Task: estimate the PBE+D3(BJ) result for CsKSBr3I3 in R3m (remark: doubtful: it includes the strain energy of another functional's geometry).
Answer: energy of mixing from K2SBr3I3 and Cs2SBr3I3 in the R3m structure 3.684 meV/atom